formula, space group, functional, n(Ga 4s) per atom summed over filled states, "gallium 4s band centre (filled states only, valence band top at zero) [eV]", n(Ga 4p) per atom summed over filled states, "gallium 4p band centre (filled states only, valence band top at zero) [eV]", n(Rh 4d) per atom summed over filled states, "rhodium 4d band centre (filled states only, valence band top at zero) [eV]"
Li3GaRh2O6, C2/m, DFT-r2SCAN, 0.6, -6.45, 0.7, -5.61, 7.4, -2.27